| formula | symmetry | functional | atomic volume [Å^3/atom] |
|---|---|---|---|
| LuScF$_6$ | No. 164 | SevenNet-l3i5+D3(BJ) (machine-learned potential) | 12.9 |